Crystal	Space group	System	Method	Result	expt.
Sr2Ru3O8	C2/m	double counting: fixed, bands: pbesol, kelvin: 600	PBEsol+DMFT at 600 K with a fixed double counting, paramagnetic	DMFT gap in the paramagnetic phase 0.0 eV; largest long-lived local moment of the paramagnet along a single axis from dynamical mean-field theory 1.27 μ_B; largest unscreened (instantaneous) local moment along one axis within DMFT 1.853 μ_B	-
Cs2AgNbTe4	Fddd	-	PBEsol+DMFT at 600 K with a fixed double counting, paramagnetic	DMFT gap in the paramagnetic phase 1.3 eV; instantaneous on-site magnetic moment m_inst (DMFT) 1.715 μ_B; long-time local moment from DMFT 0.00 μ_B	-
Sc9Ga3O2	P-3m1	-	r2SCAN meta-GGA	calculated bandgap energy 0.00 eV	-
tetragonal silicon disulfide	-	(112) slab	r²SCAN+rVV10	surface energy 0.80 J m-2	-
Hf2TiN3	I4/mmm	(110) slab	r2SCAN meta-GGA	vacuum work function 2.22 eV	-
MgBeSi2P4	I-4	-	diffusion Monte Carlo on cohesion (with LDA's fixed nodes)	DMC cohesive energy 3.91 eV atom⁻¹	-
In2TeS2	I41md	-	HSE06 hybrid DFT	calculated bandgap energy 2.51 eV	-
Th2Cu2Pb	Cmmm	-	the RPA on the volume (on r²SCAN's orbitals)	V_RPA 23.24 Å3/atom	-
RbBaP3O9·3H2O	P-1	-	r²SCAN0	E_form -2.05 eV atom⁻¹	-
Ag2GaBSe4	P1	-	r²SCAN+rVV10	magnetic moment per atom 0.00 μB/atom	-
Fe4Pt	I4/m	(121) slab	r2SCAN meta-GGA	vacuum work function 4.79 eV	-
Al2SbP	I-42d	-	AFQMC on cohesion (against r²SCAN)	AFQMC correction to the cohesive energy 0.12 eV atom⁻¹	-
FeIr	Pm-3m	-	r2SCAN meta-GGA	bulk modulus B0 258 GPa	-
Li8PtO6	R-3	-	r2SCAN meta-GGA	magnetic moment per atom 0.00 μB/atom	-
Sb2C4O5F12	C2/c	(041) slab	r²SCAN+D4	surface energy 0.10 J m-2	-
Mn3Al5	I4/mmm	(001) slab	r2SCAN meta-GGA	surface energy 1.58 J m-2	-
sodium permanganate	P21/c	-	r²SCAN+rVV10	ρ 2.93 g/cm³; decomposition energy (negative if stable) 71 meV per atom; E_coh per atom 4.18 eV atom⁻¹	-
Mg5Se4S	Immm	-	r²SCAN+rVV10	E_form -1.51 eV atom⁻¹	-
NiRh4Si2	R-3m	(0001) slab	r2SCAN meta-GGA	vacuum work function 4.41 eV	-
potassium chloride	-	-	r2SCAN meta-GGA	ε_elec from r2SCAN 2.25	electronic permittivity 2.2 (rock salt)
Bi6WO12	R-3	-	r2SCAN meta-GGA	modulus of elasticity in shear 28 GPa; tensile modulus 74 GPa	-
KTe3O6F	R-3	-	HSE06 hybrid DFT	calculated bandgap energy 4.44 eV	-
rock-salt manganese telluride	-	-	r2SCAN meta-GGA	bulk modulus B0 56 GPa	MnTe (P63/mmc): bulk modulus 54 GPa
Sc4TiCo5	P4/mmm	-	r2SCAN meta-GGA	maximum local moment m_max 1.25 μ_B; Js 0.13 T; modulus of the electron spin polarization P(EF) 36 %	-